DFT results

Formula; Space group; Case; Functional; Remark; Result
clean α-Al2O3(0001) surface; -; etch step CF4(g) → CF2 (on 1 O) + 2 F (each on 1 Al), with the surface's O-Al formed, and O-Al parted (CF4 breaking its C-F bond), 1.37 nm² cell; HSE06-D3(BJ)//r2SCAN+rVV10; not checked against measurements; "adsorption energy before reaction (negative if bound) -0.34 eV; reaction energy (from the separated reactants to the product) -2.23 eV"
WSi2; I4/mmm; Si-site Cd (Cd_Si), rich limits set by the pure elements or spontaneous vacancies, ignoring other compounds; r2SCAN; "not checked against measurements; may not be converged with the cell's size"; "solution energy (W-rich, Cd from bulk Cd) 2.24 eV; solution energy (Si-rich, Cd from bulk Cd) 2.71 eV"